{"compound": "La2ZnHg", "space_group": "Fm-3m", "method": "SCAN", "remark": "doubtful: it includes the strain energy of another functional's geometry", "energy of mixing from LaZn and LaHg in the Pm-3m structure [meV/atom]": 8.989}